monoclinic La7O5F11 (C2) / DFT-PBEsol / theoretical band gap: 4.89 eV
triclinic C18H14O2S2 (P-1), at 1 GPa / SCC-DFTB+LJ (tight binding) (remark: doubtful) / electron effective mass: 3.66 m_e
monoclinic PtPd3Ni4 (Cm), spins ferromagnetic / DFT-PBEsol / theoretical band gap: 0.00 eV
monoclinic In5AlAs6 (Pm) / DFT-PBEsol / formation energy: -0.23 eV/atom